Computed values

According to BEEF-vdW, In<sub>2</sub>Al<sub>2</sub>PAs<sub>3</sub> (space group R3m, no. 160) has a mean atomic volume of 26.0 A^3/atom.
At the DFT-PBEsol level, PbSi<sub>6</sub>C<sub>2</sub>Ge<sub>5</sub> (space group R3m, no. 160) (remark: without LO-TO splitting) shows a highest optical phonon frequency at Γ of 750 1/cm.
At the DFT (LDA) level, Ni<sub>2</sub>InF<sub>8</sub> (space group C2/m, no. 12) (using the Pd<sub>2</sub>InF<sub>8</sub> cell parameters) shows a near-Fermi-level density of states (DOS, window half-width ≈ 0.4 eV) of 0.514 states/eV per atom, a near-E<sub>F</sub> spin polarization of -9.32 % and a highest spin magnetic moment among all atomic sites of 1.142 μB.
According to DFT-HSE06, TaNi<sub>2</sub>Sn (space group Fm-3m, no. 225) has a calculated energy band gap of 0.00 eV.
According to DFT-PBEsol, CaCdCu<sub>4</sub>O<sub>6</sub> (space group Pmm2, no. 25) ((100) biaxial strain, ε = -1.5%) has a lowest q = 0 optical phonon frequency ν<sub>opt</sub> (minus sign if imaginary) of 80.15 1/cm.
According to DFT-HSE06, In2GaAl2P3Sb2 (space group Cm) has a mean separation ⟨d⟩ between gallium and its 4 closest neighbors of 2.561 Å and a mean separation ⟨d⟩ between indium and its 4 closest neighbors of 2.643 Å.
At the DFT-PBEsol level, scheelite LuNbO4 (space group I41/a) (+0.5% biaxial strain in the (001) plane) shows a mean atomic volume of 11.8 A^3/atom.
At the PET-OMAD-S (machine-learned potential) level, ScLa<sub>2</sub>Y (space group P4/mmm, no. 123) (remark: doubtful: it relaxed to a cell whose proportions differ from the given one's by over 8%) shows a lowest q = 0 optical phonon frequency ν<sub>opt</sub> (minus sign if imaginary) of -78.71 1/cm.
At the PBEsol+D3 level, MgHgZnS<sub>3</sub> (space group Imm2, no. 44) shows a reciprocal of the direction-averaged inverse hole effective mass of 0.362 mₑ.
According to DFT-HSE06, Rh<sub>2</sub>Al<sub>3</sub> (space group I4/mmm, no. 139) has a near-Fermi-level density of states (DOS, window half-width ≈ 0.4 eV) of 0.390 states/eV per atom and a highest zone-center phonon frequency of the computed cell of 389.2 1/cm.
According to OFR2, Ge<sub>3</sub>C (space group R3m, no. 160) (remark: doubtful: it includes the strain energy of another functional's geometry) has a heat of formation of 0.51 eV/atom.
According to HISS, Cu<sub>2</sub>MgSiS<sub>3</sub>Te (space group Cm, no. 8) (remark: doubtful) has a reciprocal of the direction-averaged inverse hole effective mass of 0.742 mₑ.